First-principles data

Within r2SCAN+rVV10, Sr-Sn co-doped wurtzite AlN with 8.33% Sr and 8.33% Sn on the cation sites (stress-free, Al40Sr4Sn4N48 SQS supercell, one configuration, monodomain) (remark: not checked against measurements) is found to have an e33 of 1.32 C/m², an e31 of -0.54 C/m², an e15 of -0.41 C/m² and an e31,f of -0.99 C/m².
the gas-phase dissociation CF3C≡CH → CF2CCH + F (parent molecule: 3,3,3-trifluoropropyne) was studied in r2SCAN-D4//ωB97X-D3(BJ) (remark: not checked against measurements), where its energy required to break the bond at T = 0 K equals 4.70 eV.
An O atom (bonded to 3 Ga; 3.03 Å from the defect) at an O vacancy (charge 0; the missing O was bonded to 1 In and 2 Ga; nearest metals Ga at 1.6 Å, Ga at 1.7 Å, In at 2.2 Å, In at 3.3 Å and Ga at 3.5 Å) in amorphous In-Ga oxide (In:Ga = 1:2) was studied in r2SCAN (remark: such values missed their lab check; a learned potential made the glass), where its ¹⁷O quadrupole coupling constant (C_Q) equals 5.92 MHz and its EFG asymmetry parameter η equals 0.43.
Within PBEsol on HSE06 geometries, Ge on Zr's site in monoclinic ZrO2 (P21/c) (charge +1, spin 1/2, about C1 symmetry, nucleus: Ge with 6 O at 1.85 to 2.18 Å, part of the defect, 2.88 Å from the atom with the most spin) is found to have a germanium-73 quadrupole coupling constant (QCC) of -20.8 MHz and a net unpaired spin inside the atomic Voronoi polyhedron of -0.002 electrons.
Within optB86b-vdW on r2SCAN geometries, an iron-for-aluminum substitution in CuAl2 (I4/mcm) (remark: not checked against measurements) is found to have a solution energy of Fe relative to bulk Fe and bulk Al of 0.93 eV.
Within PBE0-D3(BJ)//ωB97X-D3(BJ), the gas-phase ion-pair formation e⁻ + Ru(CO)(PMe3) → Ru(CO)⁻ + PMe3⁺ + e⁻ (remark: not checked against measurements; a ground state's spin is unsure) is found to have an Eth (thermochemical, 0 K) of 8.33 eV.
Within optB88-vdW//rev-vdW-DF2, adsorbed CH3CH2CH3 on Si-terminated Mo5Si3(110) (remark: the same calculation in rev-vdW-DF2 missed its lab check) is found to have an adsorption energy (negative values indicate binding) of -0.41 eV and a formation energy ΔEf with respect to gaseous CH4 and H2 of 0.92 eV.
Within LAK, hexagonal close-packed Zn (remark: not checked against measurements) is found to have a (ρ₀λ)_a, constant mean free path of 10.9 ×10⁻¹⁶ Ω m², a ρλ along the c axis at constant λ of 8.11 ×10⁻¹⁶ Ω m² and a (ρ₀λ)_avg, average over transport directions, constant mean free path of 9.80 ×10⁻¹⁶ Ω m².
Within r2SCAN ΔSCF on r2SCAN+rVV10 geometries, a C atom (bonded to 3 H and O) of intact adsorbed MeOH on clean (110) surface of tantalum (adsorbate coverage of 0.81 per nm²) (remark: not checked against measurements; at best metastable, as a reacted form is lower) is found to have a core-level C 1s binding-energy shift (relative to C bonded to 3 H and O in gaseous MeOH, after adding the adsorbate-free surface's work function) of -1.10 eV, an initial-state part of the C 1s shift (relative to C bonded to 3 H and O in gaseous MeOH, after adding the adsorbate-free surface's work function) of 2.04 eV and a final-state (screening) part of the C 1s shift (relative to C bonded to 3 H and O in gaseous MeOH, after adding the adsorbate-free surface's work function) of -3.14 eV.
amorphous Ti35Al15N50 with one Ti atom replaced by Ir (average over sites) was studied in r2SCAN (remark: not checked against measurements; a learned potential made the glass), where its substitutional formation energy referenced to bulk Ir and bulk Ti equals 3.54 eV.
Within PBEsol on rescaled r2SCAN geometries, cleavage along the (211) plane of NaCl (Fm-3m) (sodium and chlorine in the top layer of each fracture surface, split between planes spaced 1.14 Å apart) (remark: not checked against measurements) is found to have a work of cleavage into two relaxed (1×1) surfaces of 0.935 J m-2, an unrelaxed cleavage energy (total for both faces) of 1.41 J m-2 and an ideal cleavage strength (rigid separation, estimated at the opening where the r2SCAN stress peaks) of 5.62 GPa.
Within dielectric-dependent r2SCAN hybrid on r2SCAN geometries, Ga dopant on the Si lattice site at the Shockley partial with 30° between its line and Burgers vector in Si (Fd-3m) (Burgers vector 1/6⟨112⟩, line along ⟨110⟩, glide plane (111), core structure: glide set, with its core atoms paired along the line, one defect per 15.4 Å of line) (remark: the same calculation in r2SCAN missed its lab check) is found to have a binding energy to the dislocation in charge state -1 (positive = attractive) of 0.25 eV.